First-principles data

## MoFr₂OCl₅ (#107)
r2SCAN results
formation energy: -1.86 eV/atom

## nickel digermanide (NiGe₂) (#58)
HSE06 results
formation energy: -0.13 eV/atom

## Ni₂LiAsP (#63)
PBEsol results
formation energy: -0.52 eV/atom

## TiHf₂S₂Se₄ (#164)
rVV10 results
formation energy: -1.29 eV/atom

## SnInTi₆ (#200)
r2SCAN+rVV10 results
formation energy: -0.26 eV/atom

## ZnCd₄Se₂Te₃ (#44)
AM05 results
formation energy: -0.42 eV/atom

## Ga₃In₂As₂Sb₃ (#160)
GAM results
formation energy: -0.13 eV/atom

## CuTiSiP (#129)
PBEsol results
formation energy: -0.67 eV/atom

## Rh₃NiRu₄P₄ (#215)
r2SCAN results
formation energy: -0.60 eV/atom

## Ti4CoPd (P4/mmm)
MACE-MPA-0 (machine-learned potential) results
formation energy: -0.37 eV/atom

## Ga₃In₂As₃Sb₂ (#160)
PET-OMat-S (machine-learned potential) results
formation energy: -0.18 eV/atom

## InGa2P2As (Cm)
SCAN+rVV10 results
formation energy: -0.37 eV/atom